Calculated properties

1. O/H:Ge(100)-(2×1) (one H on every dimer atom, 6.3 O nm⁻²), 1.28 nm² slab cell: r2SCAN+rVV10 (remark: a rebuilt layer, which a real surface needn't reach; this method missed its lab check on level shifts) valence-band maximum (VBM) of the upper half-slab on the absolute vacuum scale -5.33 eV, lowest unoccupied state in the upper half of the slab, referenced to the vacuum level -4.10 eV
2. HF-covered Si(111)-(2×2) adatom–rest-atom reconstruction (2.0 HF per nm², starting from the bare surface), 1.53 nm² slab cell: r2SCAN+rVV10 (remark: a rebuilt layer, which a real surface needn't reach; this method missed its lab check on level shifts) valence-band maximum (VBM) of the upper half-slab on the absolute vacuum scale -5.44 eV, lowest unoccupied state in the upper half of the slab, referenced to the vacuum level -4.23 eV